First-principles data

[DD-PBE0 on HSE06 geometries] 4H-carborundum, defect pair of a substitutional magnesium impurity at the silicon site and a substitutional vanadium impurity at the silicon site, 4H polytype, charge -2, spin 1/2, on the quasi-cubic site of Si and the quasi-cubic site of Si, about C1 symmetry: total carbon spin population = -0.06 electrons, total magnesium spin population = 0.00 electrons, total silicon spin population = 0.07 electrons, total vanadium spin population = 1.00 electrons